Simulation summary

1. Ba$_5$Y$_8$Mn$_4$O$_{21}$ [No. 87]: r2SCAN+U total magnetic moment per atom 0.00 μB/atom
2. K$_2$MgZn$_5$O$_7$ [No. 31]: HSE total magnetic moment per atom 0.00 μB/atom
3. Nb$_3$WS$_8$ [No. 6]: r2SCAN+rVV10 (remark: the magnetic order is undecided) total magnetic moment per atom 0.04 μB/atom
4. CsPdSe [No. 14]: r2SCANh total magnetic moment per atom 0.00 μB/atom